Fe5Pd4Pt (P4/mmm) was studied in r2SCAN meta-GGA, where its near-Fermi-level density of states (DOS, window half-width ≈ 0.2 eV) equals 0.575 states/eV per atom, its DOS spin polarization near EF equals -55.78 % and its largest local spin magnetic moment μ_spin equals 3.223 μB.
intermetallic Hf3Zr (Pmm2) (pressure: 2 GPa) was studied in DFT-LDA, where its near-Fermi-level density of states (DOS, window half-width ≈ 0.2 eV) equals 0.824 states/eV per atom and its average electron speed at the Fermi level equals 3.205 10⁵ m/s.